Calculated properties

Within TPSSh, Mg2LaTaSe6 (space group R-3) is found to have a calculated smallest direct gap of 1.208 eV.